Compound; Symmetry; Case; Method; Average volume per atom [Å³/atom]
Li6PBi; P-6m2; +1.5% biaxial strain in the (0001) plane; PBE+D3(BJ); 17